First-principles data

Compound & Symmetry & System & Functional & Remark & Result \\
\hline
wulfenite (lead molybdate) & I41/a & holes & HSE06 + spin-orbit coupling & - & Seebeck coefficient at 600 K and a carrier concentration of 1e+18 cm⁻³ 755 uV/K; Seebeck coefficient at 600 K and a carrier concentration of 1e+19 cm⁻³ 557 uV/K; Seebeck coefficient at 600 K and a carrier concentration of 1e+20 cm⁻³ 359 uV/K; Seebeck coefficient at 600 K and a carrier concentration of 1e+21 cm⁻³ 166 uV/K \\
Na3Ga(HPO4)(PO4)(OH) & C2/m & holes & HSE06 + spin-orbit coupling & The holes are so heavy that they may hop rather than move in bands, which the calculation assumes & Seebeck coefficient at 600 K and a carrier concentration of 1e+18 cm⁻³ 770 uV/K; Seebeck coefficient at 600 K and a carrier concentration of 1e+19 cm⁻³ 572 uV/K; Seebeck coefficient at 600 K and a carrier concentration of 1e+20 cm⁻³ 373 uV/K; Seebeck coefficient at 600 K and a carrier concentration of 1e+21 cm⁻³ 171 uV/K \\
Ba2ScSbO6 & Fm-3m & electrons & HSE06 + spin-orbit coupling & - & Seebeck coefficient at 600 K and a carrier concentration of 1e+18 cm⁻³ -609 uV/K; Seebeck coefficient at 600 K and a carrier concentration of 1e+19 cm⁻³ -411 uV/K; Seebeck coefficient at 600 K and a carrier concentration of 1e+20 cm⁻³ -221 uV/K; Seebeck coefficient at 600 K and a carrier concentration of 1e+21 cm⁻³ -78 uV/K \\
ordered ZnSn0.5Si0.5N2 & Pmn21 & electrons in the conduction band & HSE06 + spin-orbit coupling & - & Seebeck coefficient at 600 K and a carrier concentration of 1e+18 cm⁻³ -406 uV/K; Seebeck coefficient at 600 K and a carrier concentration of 1e+19 cm⁻³ -216 uV/K; Seebeck coefficient at 600 K and a carrier concentration of 1e+20 cm⁻³ -73 uV/K \\
Ru2ZrSi & Fm-3m & electrons in the conduction band & HSE06 + spin-orbit coupling & - & Seebeck coefficient at 600 K and a carrier concentration of 1e+18 cm⁻³ -761 uV/K; Seebeck coefficient at 600 K and a carrier concentration of 1e+19 cm⁻³ -565 uV/K; Seebeck coefficient at 600 K and a carrier concentration of 1e+20 cm⁻³ -368 uV/K; Seebeck coefficient at 600 K and a carrier concentration of 1e+21 cm⁻³ -175 uV/K \\
Cs2HfF6 (cesium hexafluorohafnate) & P-3m1 & holes & r2SCAN + spin-orbit coupling & The holes are so heavy that they may hop rather than move in bands, which the calculation assumes & Seebeck coefficient at 600 K and a carrier concentration of 1e+18 cm⁻³ 915 uV/K; Seebeck coefficient at 600 K and a carrier concentration of 1e+19 cm⁻³ 717 uV/K; Seebeck coefficient at 600 K and a carrier concentration of 1e+20 cm⁻³ 519 uV/K; Seebeck coefficient at 600 K and a carrier concentration of 1e+21 cm⁻³ 321 uV/K \\
CdC10N2H8I2 & Cmmm & electrons & r2SCAN + spin-orbit coupling & - & Seebeck coefficient at 600 K and a carrier concentration of 1e+18 cm⁻³ -718 uV/K; Seebeck coefficient at 600 K and a carrier concentration of 1e+19 cm⁻³ -520 uV/K; Seebeck coefficient at 600 K and a carrier concentration of 1e+20 cm⁻³ -322 uV/K; Seebeck coefficient at 600 K and a carrier concentration of 1e+21 cm⁻³ -123 uV/K \\
SrMoO4 (strontium molybdate) & Cmcm & electrons in the conduction band & r2SCAN + spin-orbit coupling & - & Seebeck coefficient at 600 K and a carrier concentration of 1e+18 cm⁻³ -647 uV/K; Seebeck coefficient at 600 K and a carrier concentration of 1e+19 cm⁻³ -449 uV/K; Seebeck coefficient at 600 K and a carrier concentration of 1e+20 cm⁻³ -255 uV/K; Seebeck coefficient at 600 K and a carrier concentration of 1e+21 cm⁻³ -93 uV/K \\